Calculated properties

monoclinic ordered ZrMo0.5W1.5N3 (#8) by PBEsol → energy of formation -0.85 eV/atom
BaSnF4 (P4/nmm), sheet, 1 layer by rev-vdW-DF2 → energy of formation -3.18 eV/atom
orthorhombic MoReS4 (#51), free-standing 2D crystal, 1 layer by MACE-MPA-0 (machine-learned potential) (remark: doubtful: it includes the strain energy of another functional's geometry) → energy of formation -0.62 eV/atom
cubic Ni3RuSi8 (#221) by PBE → energy of formation -0.37 eV/atom
monoclinic ordered Hf0.5Zr0.5N (#12) by PBEsol (remark: doubtful: it includes the strain energy of another functional's geometry) → energy of formation -1.96 eV/atom
orthorhombic Zn3Sn (#59) by RPBE (remark: doubtful: it includes the strain energy of another functional's geometry) → energy of formation 0.09 eV/atom
InBAl8As6Sb4 (Pm) by PBE (remark: doubtful: it includes the strain energy of another functional's geometry) → energy of formation -0.18 eV/atom
HfZrGe2O8 (Cm) by PBEsol → energy of formation -2.53 eV/atom
monoclinic ordered Ta0.75Nb0.25N (#6) by PBE → energy of formation -0.81 eV/atom
orthorhombic ZnSiN2 (#33) by PET-MAD-S 1.6 (machine-learned potential) → energy of formation -1.00 eV/atom
trigonal Fe2VN3 (#156) by PBEsol (remark: doubtful) → energy of formation -0.51 eV/atom
tetragonal Pd4Se (#114) by PET-OMAD-S (machine-learned potential) → energy of formation -0.16 eV/atom